Simulation summary

We ran r2SCAN on the N dopant at the O site of amorphous Ga-Zn-O with cation ratio Ga:Zn = 5:1 (site: O, original bonds: O–Ga 1.82 Å, O–Ga 1.84 Å, O–Ga 1.95 Å) (remark: a learned potential made the glass; not checked against measurements, and a related check on crystals missed; a single hole may be bound too weakly; one site in one model; may include the glass's own relaxation; includes a lasting rearrangement of the glass) and found that its transition level below conduction band (+1/0) is 0.21 eV and its transition level above valence band (+1/0) is 1.90 eV.